Simulation summary

Task: estimate the TASK result for Cd2Si2P3Bi (space group C2).
Answer: hole eff. mass (directional harmonic avg.) 0.210 m_0